the aqueous cleavage of the Si-Si bond of SiH2(OH)-SiH2CH3 (a cluster model of carbon-doped silicon) by water, 3 further explicit waters, in pure water, direct path with no adduct / LC-ωPBE-D3(BJ)/SMD//B3LYP-D4 (remark: this method missed its lab check) / Gibbs free energy barrier at 25 °C (largest rise from the reactants or any preceding minimum) 146.5 kJ/mol / lg(k/s⁻¹) per bond from Eyring theory in pure H2O at 25 °C -12.9
the aqueous cleavage of the Si-O bond of Si(CH3)2(OH)-OSiH3 (a cluster model of a low-k organosilicate) by HF, 3 further explicit waters, etchant at 1 mol/L, associative path / r²SCAN-D4/SMD//B3LYP-D4 (remark: this method missed its lab check) / Gibbs free energy barrier at 25 °C (largest rise from the reactants or any preceding minimum) 73.8 kJ/mol / decadic logarithm of the Eyring–Polanyi rate per bond in s⁻¹ at 25 °C with etchant at 1 mol dm⁻³ -0.1
Ge-N cleavage by aqueous HF2⁻ etchant on surface-oxidized Ge nitride (surface cluster model Ge(OH)3-NH2), 3 added explicit waters, c(etchant) = 1 mol/L, along the associative path / ωB97M-V/C-PCM//B3LYP-D4 (remark: this method missed its lab check) / Gibbs free energy barrier at 25 °C (largest rise from the reactants or any preceding minimum) 34.9 kJ/mol / decadic logarithm of the Eyring–Polanyi rate per bond in s⁻¹ at 25 °C with etchant at 1 mol dm⁻³ 6.7
Si-Si cleavage by aqueous HF/HCl in silicon modeled as the Si(SiH3)2(OH)-SiH3 cluster, direct mechanism without adduct formation, not the lowest-energy route found, 3 extra explicit waters, 1 mol L⁻¹ pre-associated etchant / ωB97M-V/C-PCM//B3LYP-D4 (remark: this method missed its lab check) / Gibbs free energy barrier at 25 °C (largest rise from the reactants or any preceding minimum) 140.8 kJ/mol
the aqueous oxidation of the Si-Si bond of Si(OH)-Si at a corner of a ten-atom cage cut from silicon and capped with H, as on a (111) face (a cluster model of silicon) by peracetic acid, 3 further explicit waters, etchant at 1 mol/L, multistep oxidation / ωB97M-V/C-PCM//B3LYP-D4 (remark: this method missed its lab check) / Gibbs free energy barrier at 25 °C (largest rise from the reactants or any preceding minimum) 96.1 kJ/mol / decadic logarithm of the Eyring–Polanyi rate per bond in s⁻¹ at 25 °C with etchant at 1 mol dm⁻³ -4.0
aqueous cleavage of the Si-H bond of Si(SiH3)(NH2)(OH)-H (a cluster model of silicon with nitrogen) by HF, 3 added explicit waters, c(etchant) = 1 mol/L, along the associative path / DLPNO-CCSD(T)/CBS//B3LYP-D4 plus ωB97M-V/SMD solvation (remark: this method missed its lab check; probably overstates the barrier, as another protonated group would leave first) / Δ‡G at 25 °C (greatest increase from the reactants or any preceding local minimum, counting those off the path) 109.7 kJ/mol / decadic logarithm of the Eyring–Polanyi rate per bond in s⁻¹ at 25 °C with etchant at 1 mol dm⁻³ -6.4
Al–N bond cleavage in Al(OH)2(H2O)-NHAl(OH)2(H2O) (AlN cluster model) by HF2⁻ and NH4⁺ in aqueous solution, 3 additional explicit water molecules, 1 M preassociated etchant, incoming ligand binds to the metal first / r²SCAN-D4/SMD//B3LYP-D4 (remark: this method missed its lab check; the metal has fewer neighbors than in many solids, so may react far more easily than its film; the metal may hold too few waters; ωB97M-V's barriers on metals are below measured ones; forms with a further bridge, which can be much lower, were left out) / Gibbs free energy barrier at 25 °C (largest rise from the reactants or any preceding minimum) 40.2 kJ/mol / log10 of the reaction rate per bond in 1/s from the Eyring equation at 25 °C with the preassociated etchant complex at 1 M 5.7
silicon–carbon bond rupture by HF together with a second HF in water for the Si(OH)3–CH3 cluster representing a low-k organosilicate, 3 further explicit waters, etchant at 1 mol/L, its parts already together, an alternative to the lowest path found, dissociative path / ωB97M-V/SMD//B3LYP-D4 (remark: this method missed its lab check; rough, as a constrained structure stands in for a saddle) / Gibbs free energy barrier at 25 °C (largest rise from the reactants or any preceding minimum) 174.2 kJ/mol
Si-H bond breaking in Si(OH)2F-H (etchant: HF, solvent: water), 3 added explicit waters, c(etchant) = 1 mol/L, along the associative path / DLPNO-CCSD(T)/CBS//B3LYP-D4 plus ωB97M-V/SMD solvation (remark: this method missed its lab check) / Gibbs free energy barrier at 25 °C (largest rise from the reactants or any preceding minimum) 76.0 kJ/mol / decadic logarithm of the Eyring–Polanyi rate per bond in s⁻¹ at 25 °C with etchant at 1 mol dm⁻³ -0.5
wet-etch step in which aqueous NH2O⁻ breaks the Ge-Si bond of the SiGe cluster model Ge(SiH3)(OH)2-SiH3, 3 added explicit waters, c(etchant) = 1 mol/L, along the associative path / PBE0-D3(BJ)/SMD//B3LYP-D4 (remark: this method missed its lab check; ωB97M-V's barriers for Ge and SiGe are far above those from measured etch rates) / Gibbs free energy barrier at 25 °C (largest rise from the reactants or any preceding minimum) 87.7 kJ/mol / decadic logarithm of the Eyring–Polanyi rate per bond in s⁻¹ at 25 °C with etchant at 1 mol dm⁻³ -2.6
oxidation of the In–N bond in the InN cluster model InCl2(H2O)-NH2 by H2O2 in aqueous solution, 3 extra explicit H2O, [etchant] = 1 M, multistep oxidation pathway / PBE0-D3(BJ)/SMD//B3LYP-D4 (remark: this method missed its lab check; the metal has fewer neighbors than in many solids, so may react far more easily than its film; the metal may hold too few waters; ωB97M-V's barriers on metals are below measured ones) / Gibbs free energy barrier at 25 °C (largest rise from the reactants or any preceding minimum) 133.8 kJ/mol / decadic logarithm of the Eyring–Polanyi rate per bond in s⁻¹ at 25 °C with etchant at 1 mol dm⁻³ -10.6
the aqueous cleavage of the Si-P bond of SiH2(OH)-PH2 (a cluster model of phosphorus-doped silicon) by HF, 3 further explicit waters, etchant at 1 mol/L, associative path / ωB97M-V/C-PCM//B3LYP-D4 (remark: this method missed its lab check) / Gibbs free energy barrier at 25 °C (largest rise from the reactants or any preceding minimum) 62.2 kJ/mol / decadic logarithm of the Eyring–Polanyi rate per bond in s⁻¹ at 25 °C with etchant at 1 mol dm⁻³ 1.9